{"compound": "MgZnO₂ (Pmc2₁) with 6.25% Nb substitution for Mg (1.3×10²¹ cm⁻³)", "system": "chemically ordered alloy, periodic neutral impurities, r2SCAN lattice of the undoped host, spin-orbit coupling neglected", "method": "HSE06 on r²SCAN geometries", "remark": "not checked against measurements", "computed mean position of the majority-spin Nb d level in the band gap with respect to the valence band top [eV]": 3.34, "computed E_d,min − E_V for the majority-spin Nb d level in the gap [eV]": 3.32, "computed top of the spin-majority Nb d states within the gap relative to the valence band maximum [eV]": 3.35, "occupation of the majority-spin Nb d level in the band gap [%]": 100, "niobium share of the majority-spin Nb d band in the band gap [%]": 80}